DFT-HSE06 run on Mg4Cd10SiTe16 (space group I-42m) finished: calculated VBM–CBM gap = 1.5 eV
DFT-r2SCAN run on Co4SnS8 (space group F-43m) finished: enthalpy of formation = -0.5 eV/atom
DFT-r2SCAN run on CoNi₃ (space group Cmmm, #65) finished: enthalpy of formation = 0.0 eV/atom
r2SCAN+rVV10 run on NbF₄ (space group I4/mmm, #139) finished: mass density = 4.29 g/cm³, ΔE vs. competing phases = 21 meV atom⁻¹, cohesive energy of the solid = 5.31 eV/atom; vs measured: density = 4.01 g/cm³ (tetragonal, 298 K)
r2SCAN+rVV10 run on Bi10MnTe7 (space group C2/m) finished: mass density = 8.28 g/cm³, ΔE vs. competing phases = 24 meV atom⁻¹, cohesive energy of the solid = 2.78 eV/atom, Fermi-level density of states = 0.02 per eV per atom
DFT-r2SCAN run on CsB₄O₆ (space group Pbam, #55) finished: mass density = 2.68 g/cm³, ΔE vs. competing phases = 110 meV atom⁻¹, cohesive energy of the solid = 6.27 eV/atom
DFT-r2SCAN run on Ni₂GaGe (space group P2₁, #4) finished: enthalpy of formation = -0.3 eV/atom
r2SCAN+rVV10 run on Ag₄HgGe₂S₇ (30-2) (space group Cc, #9) (remark: from the mean of two faces 0.4 eV apart; a learned potential puts a cut that couldn't be used 0.12 J/m² lower) finished: electron affinity (semilocal DFT) = 5.08 eV, semilocal ionisation potential IP = E_vac − E_V = 6.01 eV
BEEF-vdW run on SrCaZr₁₀Bi₂N₅ (space group Imm2, #44), compare: mixture finished: E_f (BEEF-vdW) = -1.075 eV/atom, formation energy uncertainty from the BEEF-vdW ensemble = 0.155 eV/atom, uncertainty in the energy above the competing-phase mixture = 9 meV atom⁻¹, fraction of the ensemble in which it is lower in energy than the mixture of competing phases = 0.00 %
DFT-r2SCAN run on Ba2Cu3O6 (space group P42212) (remark: the magnetic order is undecided) finished: net spin moment = 0.1 Bohr magnetons per atom
DFT-r2SCAN run on Be₃₂NiTe₃₂ (space group R3m, #160) finished: net spin moment = 0.0 Bohr magnetons per atom
DFT-r2SCAN run on Sr₃AcMnFeTi₂O₁₂ (space group I4₁/amd, #141) finished: mass density = 6.20 g/cm³, ΔE vs. competing phases = 4 meV atom⁻¹, cohesive energy of the solid = 6.10 eV/atom
r2SCAN+rVV10 run on Sc₃ZrAlSi₂Te (space group Cmcm, #63) finished: rigidity modulus = 53 GPa, Young modulus = 129 GPa
r2SCAN+rVV10 run on Ir4Si3As2Te3 (space group Pc), (001) surface finished: surface energy γ = 1.1 J/m²
r2SCAN+rVV10 run on HgAs₂ (space group P-3m1, #164) finished: mass density = 7.22 g/cm³, ΔE vs. competing phases = 38 meV atom⁻¹, cohesive energy of the solid = 2.25 eV/atom
DFT-r2SCAN run on SrCr₃O₄ (space group Pm-3n, #223) finished: maximum local magnetic moment = 3.05 μB, saturation magnetization = 1.41 T
DFT-HSE06 run on CsAgPt₃Se₄ (space group P6/mmm, #191) finished: calculated VBM–CBM gap = 1.4 eV
r2SCAN+rVV10 run on Nb₇Co₆Au₈Sn₇ (space group Amm2, #38) finished: mass density = 11.61 g/cm³, ΔE vs. competing phases = 64 meV atom⁻¹, cohesive energy of the solid = 4.89 eV/atom, Fermi-level density of states = 0.29 per eV per atom
r2SCAN+rVV10 run on HfGe8Si3Se24 (space group P1), (2-11) surface finished: surface energy γ = 0.5 J/m²
r2SCAN+rVV10 run on Hg4ZnTe5 (space group R3m) finished: rigidity modulus = 15 GPa, Young modulus = 39 GPa
r2SCAN+rVV10 run on In2ZrSe2 (space group P-3m1), (0001) surface finished: surface energy γ = 0.3 J/m²
r2SCAN+rVV10 run on KLiAgSbSe4 (space group I-4), (101) surface finished: surface energy γ = 0.3 J/m²
r2SCAN+rVV10 run on B-Nb₂O₅ (001) finished: surface energy γ = 1.1 J/m²
DFT-r2SCAN run on Cd₂Zn₂PSeSBr (space group Pc, #7) finished: enthalpy of formation = -0.7 eV/atom
DFT-r2SCAN run on Mn₂AlTe₄ (space group Fd-3m, #227) finished: maximum local magnetic moment = 4.32 μB, saturation magnetization = 0.53 T, magnitude of the spin polarization at the Fermi level = 94 %, FM stabilisation energy against the most favourable competing order = 39 meV per magnetic atom
r2SCAN+rVV10 run on CsAcO₂ (space group P4/nmm, #129) finished: calculated smallest direct band-gap energy E_g,dir = 2.29 eV
DFT-r2SCAN run on CsHfReN₄ (space group R-3m, #166) finished: rigidity modulus = 19 GPa, Young modulus = 48 GPa
DFT-r2SCAN run on Ti(CO3)2 (space group P-3) finished: mass density = 2.82 g/cm³, cohesive energy of the solid = 6.05 eV/atom
DFT-r2SCAN run on V₂W (010) (space group Cmme, #67) finished: electron work function = 5.0 eV
DFT-r2SCAN run on NaY₂CuSe₄ (space group Cmcm, #63) finished: average volume per atom = 24 Å^3/atom
an estimate of Ce³⁺'s light (r2SCAN+U ΔSCF and a learned potential's force constants) run on Na₂Gd₂HfSi₃O₁₂ (space group Ibca, #73), site: Gd1 finished: predicted Stokes shift ΔS of the Ce³⁺ activator = 0.27 eV, estimated bandwidth of each component of the Ce³⁺ emission doublet at 300 K = 216 meV
DFT-r2SCAN run on Sr₂LaV₂O₇ (space group Cmcm, #63) finished: average volume per atom = 13 Å^3/atom